First-principles data

When Ti₂CuAl (space group #11) (-2.4% strain applied along the [100] axis) is calculated with r2SCAN, the lattice parameter along the a axis is 5.521 angstrom, the b-axis lattice constant is 2.880 angstrom, the length of lattice vector c is 8.036 angstrom, the mass density is 5.138 g/cm³, the mean nearest-neighbour distance is 2.625 angstrom and the d_min(Cu–first shell) is 2.505 angstrom.
We ran WC on YRu (space group #221) (uniaxial [111] strain of -2.25%, laterally clamped) and found that its density of states within about 0.2 eV of the Fermi energy is 0.824 states/eV per atom, its average v_F is 5.717 10⁵ m/s, its energy relative to the unstrained structure is 5.668 meV atom⁻¹ and its axial stress under uniaxial loading (tensile positive) is -4.648 GPa.
When Fe₃N₂ (space group #167) is calculated with PBEsol+DMFT, the max. long-lived d moment (PM state) is 0.612 Bohr magnetons, the instantaneous d-shell moment (maximum over sites) is 1.940 Bohr magnetons and the quasiparticle mass renormalisation is 1.833.
When WO3 (space group P4/nmm) (+4.5% shear strain between [100] and [001]) is calculated with r2SCAN (remark: doubtful), the harmonic average of the effective mass of holes over crystal directions is 1.615 m0.
When A15 V₃Ge is calculated with RPA@r2SCAN, the ΔH_f is -0.38 eV atom⁻¹. Measurements on V3Ge (Pm-3n) find a formation enthalpy of -141.2 kJ/mol, or -0.3659 eV/atom (cubic, 298 K).
When Ba₂CuO₃ (space group #71) ((001) in-plane biaxial strain of +3.6%, no out-of-plane cell relaxation) is calculated with PBEsol, the density of states within about 0.2 eV of the Fermi energy is 0.122 states/eV per atom, the energy relative to the unstrained structure is 23.26 meV atom⁻¹ and the avg. in-plane stress (+ = tension) is 5.955 GPa.
We ran BEEF-vdW on Fe4Co3Ni (space group I4/mmm) and found that its density of states within about 0.2 eV of the Fermi energy is 1.028 states/eV per atom, its spin polarisation of the electronic states near the Fermi level is -75.01 % and its highest spin magnetic moment among all atomic sites is 2.707 Bohr magnetons.
We ran SevenNet-0 (machine-learned potential) on Rb₄KH₅ (space group #166) and found that its shear modulus (VRH average) is 6.83 GPa, its Young's modulus E in the Hill approximation is 17.75 GPa, its C11 is 23.71 GPa, its C12 is 10.42 GPa, its C13 is 10.48 GPa and its C33 is 22.38 GPa.